formula; space group; case; functional; electron deformation potential [eV]
Cs2Zn3Se4; Ibam, #72; temperature: 900, bands: hse06, carriers: electrons, doping: 19; strained cells' levels (r²SCAN, without spin-orbit coupling); 3.6
PbMoO4; I41/amd, #141; temperature: 900, bands: hse06, carriers: electrons, doping: 19; strained cells' levels (r²SCAN, without spin-orbit coupling); 1.3
CuAs2; Pca21, #29; temperature: 600, bands: hse06, carriers: electrons, doping: 19; strained cells' levels (r²SCAN, without spin-orbit coupling); 2.0
RbNaSn2Sb2; P3m1; temperature: 600, bands: hse06, carriers: electrons, doping: 19; strained cells' levels (r²SCAN, without spin-orbit coupling); 1.6
CuAuAl2Te4; I-4; temperature: 300, bands: hse06, carriers: electrons, doping: 19; strained cells' levels (r²SCAN, without spin-orbit coupling); 7.1
Li2HgGeTe4; I-42m, #121; temperature: 600, bands: hse06, carriers: electrons, doping: 19; strained cells' levels (r²SCAN, without spin-orbit coupling); 2.2
HgAs2; P41212; temperature: 600, bands: hse06, carriers: electrons, doping: 19; strained cells' levels (r²SCAN, without spin-orbit coupling); 3.6
In4Ga4GeSiTe8; P-4; temperature: 600, bands: hse06, carriers: electrons, doping: 19; strained cells' levels (r²SCAN, without spin-orbit coupling); 4.8
CaCo4Sn2Sb10; P1; temperature: 300, bands: hse06, carriers: electrons, doping: 19; strained cells' levels (r²SCAN, without spin-orbit coupling); 1.6
HgS; C2/c; temperature: 900, bands: hse06, carriers: electrons, doping: 19; strained cells' levels (r²SCAN, without spin-orbit coupling); 2.9
CsBiUO6; Imma, #74; temperature: 900, bands: hse06, carriers: electrons, doping: 19; strained cells' levels (r²SCAN, without spin-orbit coupling); 3.7
AgCuSiTe3; Cc, #9; temperature: 600, bands: hse06, carriers: electrons, doping: 19; strained cells' levels (r²SCAN, without spin-orbit coupling); 3.4
Bi6TeO12; P-1, #2; -; strained cells' levels (r²SCAN, without spin-orbit coupling); 1.4
PbSnGe2Te4; R3m, #160; temperature: 900, bands: hse06, carriers: electrons, doping: 19; strained cells' levels (r²SCAN, without spin-orbit coupling); 2.3
tetrarooseveltite (BiAsO4); -; temperature: 900, bands: hse06, carriers: electrons, doping: 19; strained cells' levels (r²SCAN, without spin-orbit coupling); 6.6
MoO3; R-3, #148; temperature: 900, bands: hse06, carriers: electrons, doping: 19; strained cells' levels (r²SCAN, without spin-orbit coupling); 0.8